Zr2In3 (space group P4/m) | HSE06 | computed bandgap 0.00 eV
monoclinic Zr5Ru(100) (space group C2/m, monoclinic), 15.4 Å film | GGA-PBEsol | electron work function 3.53 eV
Ba2ZnAsSb (space group P21/m), (010) surface, 11.5 Å film | HSE06 | surface energy 0.63 J m-2
cubic ScAu2Zn(110) (space group Fm-3m, cubic), 6.9 Å film | r²SCAN | surface energy 1.11 J m-2
Cs2AgAuCl2Br4 (space group I4/mmm) | AM05 | computed maximum bandgap in the neighbourhood of the Fermi energy 1.524 eV | computed HOMO-LUMO gap 0.629 eV
rhombohedral LuBiO2(11-20) (space group R-3m, rhombohedral), 6.8 Å film | vdW-DF-cx | surface energy 1.17 J m-2
monoclinic YbFeGe(010) (space group C2/m, monoclinic), 4.1 Å film | HSE06 | density of states N(E) averaged over approximately E_F ± 0.2 eV 0.307 states/eV per atom | spin polarization near the Fermi level 29.10 % | largest local magnetic moment (spin contribution) 2.658 μB
RhGaSb (space group F-43m), (110) surface, 10.8 Å film | GGA-PBEsol | density of states N(E) averaged over approximately E_F ± 0.2 eV 0.481 states/eV per atom